[PET-OMat-S (machine-learned potential)] HfZrSe2Te2 (space group Pm) (remark: doubtful: it includes the strain energy of another functional's geometry): formation energy = -1.10 eV/atom
[r2SCAN+D3(BJ)-ATM] YCuS2 (space group P212121), (001) surface, 6.2 Å film: calculated band gap = 1.72 eV